Calculated properties

[LDA] alpha-quartz silicon(IV) oxide (remark: doubtful): directionally averaged hole effective mass (harmonic mean) = 3.056 m_0
[PBE+U] K2AgFeF6 (Fm-3m, No. 225), +2% uniaxial strain parallel to [111] (remark: not the ground state; doubtful): directionally averaged hole effective mass (harmonic mean) = 1.714 m_0
[MS2] calcite-type indium(III) borate: directionally averaged hole effective mass (harmonic mean) = 1.540 m_0
[mBJ] In2TeSe (R3m, No. 160): directionally averaged hole effective mass (harmonic mean) = 0.224 m_0